Simulation summary

We ran HSE06 hybrid DFT on DyAl3 (Pm-3m) and found that its computed band gap E_g is 0.00 eV.
We ran HISS on a neutral Al-on-Ga antisite (AlGa) in Al4GaPt (Fddd, no. 70) (24 atoms per supercell) and found that its density of states within about 0.4 eV of the Fermi energy is 0.209 states/eV per atom.
Measurements on undoped MoBaO4 (scheelite, I41/a) find an optical gap of 4.47 eV (powder, ball-milled 30 min at 850 rpm, crystallite size 27 nm, UV-Vis absorption). We ran HSE06 hybrid DFT on Mo-site Ni (NiMo) in scheelite-type MoBaO4 (I41/a, no. 88) (1/4 substitution) and found that its computed widest DOS gap near the Fermi level E_F is 1.785 eV, its computed HOMO-LUMO energy gap ΔE_HL is 1.785 eV, its net spin magnetic moment per cell is 4 μB and its maximum local spin moment is 1.205 μB.
We ran PET-OMAD-S (machine-learned potential) on a neutral Ta-site vacancy (VTa) (11-fold site) in Ga5Ta6 (P63/mmc, no. 194) (44-site supercell, μ_Ta at the Ta-rich limit) and found that its E_f is 2.10 eV.
When HgPb2S3(010) (C2/m, no. 12) (slab thickness = 14.8 Å) is calculated with HISS+SOC, the computed minimum direct band gap is 1.792 eV.
We ran r²SCAN+D3(BJ) on a 2D sheet of VNb3Te8 (R-3m, no. 166) (1 layer thick) (remark: not the ground state) and found that its cleavage energy is 0.41 J m⁻².
We ran vdW-DF-cx on S-site Si (SiS) in cooperite (PtS) (1/16 substitution) (remark: doubtful) and found that its net spin magnetic moment per cell is 0.290 μB and its maximum local spin moment is 0.029 μB.
When Nb5C2(001) (C2/c, no. 15) (slab thickness = 13.6 Å) is calculated with HSE06 hybrid DFT, the density of states within about 0.2 eV of the Fermi energy is 0.374 states/eV per atom.
When Te-site Sb (SbTe) (next to 3 In, 2 Pb and 1 Th) in PbIn2ThTe4 (P2/m, no. 10) (1/16 substitution) is calculated with r2SCAN meta-GGA, the ΔE_sub is 1.23 eV.
When the (100) surface of Ba2MgP2 (Cmc21) (4.4 Å film) is calculated with DFT (PBEsol), the computed minimum direct band gap is 1.112 eV.
When Ga3Al2N3SbAs (Cm) is calculated with PET-OMat-S (machine-learned potential), the cell volume per atom is 16.0 Å³/atom.
We ran HSE06 hybrid DFT on AlCu3Ag2 (P2/m, no. 10) and found that its density of states within about 0.2 eV of the Fermi energy is 0.205 states/eV per atom.